Crystal  Method  Remark  Result
gas-phase reaction As(NEt2)3 + NH3 → As(NH2)(NEt2)2 + HNEt2  r²SCAN-D4//PBE0-D3(BJ)  not checked against measurements  ΔH_298K for the reaction 1.4 kJ/mol
exchange reaction TiF4(g) + AlH3(g) → TiHF3(g) + AlH2F(g)  PW6B95-D3(BJ)//ωB97X-D3(BJ)  not checked against measurements  298 K reaction enthalpy 7.5 kJ/mol
gas-phase reaction CF3C(O)CCOH → CF3C(O)CCO + H  RPBE//PBE0-D3(BJ)  not checked against measurements  ΔH_298K of reaction 242.9 kJ/mol
gas-phase reaction Ti(N(CH3)2)2Cl2 → Ti(CH3NCH2)Cl2 + HN(CH3)2  ωB97M-V//PBE0-D3(BJ)  not checked against measurements  ΔH_298K of reaction 204.4 kJ/mol